First-principles data

We ran r²SCAN ΔSCF on r²SCAN+rVV10 geometries on a surface Hf atom (bonded to 6 O, and to O of the adsorbate; 1.8 Å below the adsorbate-free surface's top heavy atom; one of 2 alike) beside the adsorbed product of the step OH* + MeSO3H → O3SMe* + H2O on (-111)-oriented monoclinic HfO2 after surface hydroxylation (2.3 × 10¹⁴ terminal and 2.3 × 10¹⁴ bridging OH groups/cm²) (surface concentration Γ = 0.76 nm⁻²) (remark: its lab check passed, but had no case like this; the product may have lower forms; less sure for a transition metal in a compound) and found that its core-level Hf 4f7/2 binding-energy shift (relative to the substrate's own line) is 0.14 eV, its initial-state part of the Hf 4f7/2 shift (relative to the substrate's own line) is 0.07 eV and its final-state (screening) part of the Hf 4f7/2 shift (relative to the substrate's own line) is 0.07 eV.